Calculated properties

| Crystal | System | Theory | Remark | ε(+2/+1) relative to the valence band maximum of bixbyite In2O3 [eV] | ε(+1/0) relative to the valence band maximum of bixbyite In2O3 [eV] |
|---|---|---|---|---|---|
| an O vacancy with added N near the interface of amorphous Al2O3 on bixbyite In2O3(001) | 4.7 Å into the bixbyite In2O3 from interface 1 | HISS | one site in one model; a metastable level in HSE06; the same calculation in HSE06 missed its lab check | 2.32 | 1.88 |